Simulation summary

r2SCAN predicts that orthorhombic Sr5LaAlSi5 (space group Amm2) has a formation energy of -0.54 eV/atom.
HSE06 gives trigonal ordered CuI0.5Cl0.5 (space group P-3m1) a calculated band gap of 2.37 eV.
r2SCAN+D4 gives monoclinic mercury(I) molybdate (space group P2/c) an energy above competing phases of 39 meV/atom.
r2SCAN+rVV10 predicts that tetragonal bismuth sesquioxide (space group P-42_1c) has a formation energy of -1.33 eV/atom. In experiments on Bi2O3 (P21/c), the formation enthalpy is -576 kJ/mol, or -1.194 eV/atom (298 K).
HSE06 predicts that tetragonal MgAs2O4 (space group P4_2/mbc) has a net magnetic moment of 0.00 μB/atom.
r2SCAN+rVV10 predicts that monoclinic Zn3PoBr4 (space group Cm) has a volume of 29.6 Å³/atom.
GLLB-SC gives fluorite-type strontium dichloride (space group Fm-3m) a calculated excess of the least direct gap over the band gap in GLLB-SC of 0.20 eV.
PBEsol predicts that TiP (space group P63/mmc) has a formation energy of -1.22 eV/atom. Experiment gives TiP (hexagonal, P63/mmc) a formation enthalpy of -283 kJ/mol (298 K).
r2SCAN gives tetragonal TiPd5Cd2 (space group I4/mmm) a density of 10.54 g/cm³, an energy above competing phases of 48 meV/atom, a cohesive energy of 3.93 eV/atom and a states at Fermi level of 0.45 per eV per atom.
a calculation of effective masses (r2SCAN on HSE06's structure, without spin-orbit coupling) predicts that rhombohedral Rb2Sn2O3 (space group R-3m) has a distance from the holes' edge to the other spin's of 0.00 eV.
r2SCAN+U+rVV10 gives monoclinic Tl2MnVBr6 (space group P2_1/c) a largest atomic moment of 4.55 μB, a magnetisation of 0.33 T and a lead of parallel spins over the best other order of 3 meV per magnetic atom.
r2SCAN predicts that cubic perovskite KPaO3 has an electronic permittivity of 4.11, a lowest optical vibration at Γ of 107 cm⁻¹, a highest vibration at Γ, with the longitudinal shift of 726 cm⁻¹ and a mean frequency of the polar vibrations of 176 cm⁻¹.